DFT results

SevenNet-0 (machine-learned potential) gives substitutional Cu on the Mg site (next to 1 Mg, 3 Ru and 12 Zn) in Mg3RuZn8 (P3m1) (1 in 9) a substitutional energy of 0.71 eV.
r²SCAN+D3(BJ) predicts that In substituting for Si in SiP2O7 (P21/c) (1 in 4) has a substitutional energy of 5.64 eV.
PBEsol gives substitutional Sb on the Se site in tricobalt tetraselenide (I4_1/amd) (1 in 16) a substitutional energy of 0.81 eV.
PBEsol gives W substituting for Ta in TaZn3 (P4/mmm) (1 in 8) a substitutional energy of 0.90 eV.
r2SCAN predicts that substitutional Zn on the Ni site (site 2 of 3) in Sr2Ni4Ga3Sn (C222) (1 in 12) has a substitutional energy of 0.19 eV.
HSE06 gives substitutional Sn on the In site (site 1 of 3) in ordered Sc0.2In0.6Ga0.2N (R3m) (1 in 9) (remark: doubtful: it includes the strain energy of another functional's geometry) a substitutional energy of 0.70 eV.
LDA gives substitutional Se on the Cu site in chalcopyrite copper gallium telluride (1 in 16) (remark: doubtful: it includes the strain energy of another functional's geometry) a substitutional energy of 2.01 eV.
PBEsol predicts that substitutional F on the O site (4-fold site) in T′-type La326 (1 in 18) (remark: doubtful) has a substitutional energy of -1.53 eV.
HSE06 gives P substituting for C in LaCO (C2/m) (1 in 8) a substitutional energy of 1.37 eV.
WC gives substitutional Cr on the Ni site in Ba3NiO4 (R-3c) (1 in 4) (remark: doubtful: it includes the strain energy of another functional's geometry) a substitutional energy of -1.48 eV.
HSE06 predicts that substitutional Zn on the Pd site (next to 12 Cu) in Pd3Cu7 (P-1) (1 in 9) (remark: doubtful: it includes the strain energy of another functional's geometry) has a substitutional energy of 0.23 eV.
r2SCAN predicts that substitutional Bi on the Zn site in Ca2ZnSi2O7 (P-42_1m) (1 in 4) (remark: doubtful: two programs disagree under PBEsol) has a substitutional energy of 4.29 eV.
optB88-vdW gives substitutional In on the Ag site in AgGa2Se4 (P-42m) (1 in 4) (remark: doubtful: it includes the strain energy of another functional's geometry) a substitutional energy of -1.62 eV.
r²SCAN+D3(BJ) predicts that substitutional Zr on the Nb site (site 1 of 2) in Nb3S4 (P-3m1) (1 in 12) has a substitutional energy of -1.42 eV.
r2SCAN predicts that substitutional Cd on the Ag site in AgAuS2 (P-1) (1 in 9) has a substitutional energy of -0.69 eV.
optPBE-vdW predicts that Cd substituting for Ag in Sr2YAg2 (P4/mbm) (1 in 12) (remark: doubtful: it includes the strain energy of another functional's geometry) has a substitutional energy of 0.11 eV.
HSE06 gives substitutional Hg on the Al site in RuAl2 (I4/mmm) (1 in 18) (remark: doubtful: it includes the strain energy of another functional's geometry) a substitutional energy of 2.73 eV.
r2SCAN gives substitutional Zn on the Al site (next to 2 As and 2 P) in Al3PAs2 (I-4m2) (1 in 15) a substitutional energy of 1.62 eV.
r2SCAN gives substitutional As on the N site (site 1 of 2) in Nb3CN2 (P2_1) (1 in 8) a substitutional energy of 4.79 eV.
PBEsol predicts that Mg substituting for Mn in theta-MnN (I4/mmm) (1 in 16) has a substitutional energy of -1.23 eV.
r²SCAN+rVV10 gives Ga substituting for Co (site 2 of 2) in Co3Ni (I4/mmm) (1 in 24) (remark: doubtful: it includes the strain energy of another functional's geometry) a substitutional energy of -0.31 eV.
PBEsol gives substitutional Mn on the Co site in CoPdP (P4/nmm) (1 in 8) a substitutional energy of 0.37 eV.
r²SCAN+D3(BJ) predicts that substitutional I on the S site (site 3 of 3) in La3AgSnS7 (P6_3) (1 in 28) (remark: doubtful: it includes the strain energy of another functional's geometry) has a substitutional energy of 1.94 eV.
r2SCAN predicts that substitutional Sc on the Ba site (site 1 of 3) in Ba5Ta4O15 (P-3m1) (1 in 5) has a substitutional energy of 2.24 eV.